First-principles data

DFT (LDA) predicts that SnPbSSe (space group P2/m) (under biaxial strain of +1.6% in the (010) plane) has a strain energy of 4.608 meV/atom and an average in-plane stress (tensile positive) of 1.792 GPa. PET-MAD-S 1.6 (machine-learned potential) gives Mg2V2O7 (space group P-1) (-2% biaxial strain in the (010) plane) a strain energy of 5.352 meV/atom and an average in-plane stress (tensile positive) of -3.559 GPa. MACE-MPA-0 (machine-learned potential) predicts that rock-salt YN (space group Fm-3m) (+3.6% shear strain between [001] and [110]) has a strain energy of 7.629 meV/atom and a shear stress of 4.564 GPa. CHGNet 0.3.0 (machine-learned potential) gives La6Sb3Se2S (space group C2/m) (uniaxial strain ∥ [010]: -3%) a strain energy of 7.924 meV/atom and a σ (uniaxial, tension positive) of -2.993 GPa. DFT (PBEsol) predicts that PbZnAg2S4 (space group I-4) (under biaxial strain of -1% in the (001) plane) has a strain energy of 0.750 meV/atom and an average in-plane stress (tensile positive) of -0.524 GPa. BEEF-vdW predicts that calcium metaniobate (space group C2/m) (under biaxial strain of +0.5% in the (001) plane) has a strain energy of 0.338 meV/atom and an average in-plane stress (tensile positive) of 0.968 GPa. DFT (PBEsol) predicts that B2NP (space group Pmn2_1) (strained +1.8% in shear between [100] and [010]) has a strain energy of 1.793 meV/atom and a shear stress of 3.733 GPa. MACE-MPA-0 (machine-learned potential) predicts that AlCuPdIr (space group F-43m) (uniaxial strain ∥ [110]: +0.5%) has a strain energy of 0.184 meV/atom and a σ (uniaxial, tension positive) of 0.867 GPa. MACE-MPA-0 (machine-learned potential) gives Pb3Sn3SeS5 (space group Cm) (-1.5% biaxial strain in the (100) plane) a strain energy of 1.506 meV/atom and an average in-plane stress (tensile positive) of -0.597 GPa. AM05 predicts that In3Hg3As2PSe3 (space group Cm) (under biaxial strain of +4.5% in the (010) plane) has a strain energy of 33.37 meV/atom and an average in-plane stress (tensile positive) of 4.035 GPa. MACE-MPA-0 (machine-learned potential) gives wurtzite magnesium telluride (strained +1.5% in shear between [11-20] and [1-100]) a strain energy of 0.270 meV/atom and a shear stress of 0.168 GPa. Tersoff (force field) predicts that zincite (zinc monoxide) (under biaxial strain of -3% in the (10-10) plane) has a strain energy of 10.08 meV/atom and an average in-plane stress (tensile positive) of -3.883 GPa.